Calculated properties

Task: estimate the DFT-r2SCAN result for VCoIr2 (P4/mmm).
Answer: largest spin moment within a sphere 1.38 μB

Q: What does r2SCAN+rVV10 give for KGdSiS4 (P2_1)?
A: The largest spin moment within a sphere is 6.98 μB, the mean spin splitting in the top 1 eV of filled states is 0.010 eV, the mean spin splitting in the bottom 1 eV of empty states is 0.004 eV and the best other order less best altermagnet is 0.0 meV per magnetic atom.

Task: estimate the r2SCAN+rVV10 result for AgPb5Br12 (C2/m).
Answer: largest spin moment within a sphere 0.31 μB

Q: What does DFT-r2SCAN give for BaFeN3 (C2/m)?
A: The largest spin moment within a sphere is 2.00 μB.

Q: What does DFT-r2SCAN give for Np2Pt2In (P4/mbm)?
A: The largest spin moment within a sphere is 3.54 μB and the best other order less best altermagnet is -125 meV per magnetic atom.

Task: estimate the r2SCAN+U result for ZnNiPtO4 (Imma).
Answer: largest spin moment within a sphere 1.69 μB and best other order less best altermagnet -9.9 meV per magnetic atom

Task: estimate the DFT-r2SCAN result for BaCrIO6 (P312).
Answer: largest spin moment within a sphere 2.37 μB

As measured, CrPt (CuAuI type, P4/mmm) has an ordered moment of 2.24 μB (for Cr, 300 K, atomically ordered).
Q: What does DFT-r2SCAN give for L10 CrPt?
A: The largest spin moment within a sphere is 3.06 μB.

Q: What does DFT-r2SCAN give for SrFePtO6 (P312)?
A: The largest spin moment within a sphere is 2.14 μB.

Task: estimate the r2SCAN+U result for K2CrSnF6 (C2/m).
Answer: largest spin moment within a sphere 3.12 μB

Task: estimate the r2SCAN+U result for Ce2PuO4Se (P4/mmm).
Answer: largest spin moment within a sphere 3.84 μB

Task: estimate the DFT-r2SCAN result for Ce3Ti2N6 (I4/mmm).
Answer: largest spin moment within a sphere 0.80 μB